First-principles data

Task: estimate the SevenNet-l3i5+D3(BJ) (machine-learned potential) result for GeN8Si4Sn [#6].
Answer: elastic Debye temperature 620.3 K